## melt-quenched amorphous InGaZnO4 (quench rate 270 K/ps), Ga atom (bonded to 4 O; 3.30 Å from the defect) at an O vacancy (charge +2; the missing O was bonded to 1 In, 1 Ga and 1 Zn; nearest metals In at 1.9 Å, Zn at 2.0 Å, Ga at 2.5 Å, Ga at 3.1 Å and Ga at 3.3 Å)
r2SCAN results
remark: such values missed their lab check; a learned potential made the glass
⁷¹Ga quadrupolar coupling constant C_Q: 26.3 MHz
η (EFG): 0.08